First-principles data

* inverse Heusler AlCoMn2: GGA-PBEsol (remark: doubtful) calculated electronic band gap 0.00 eV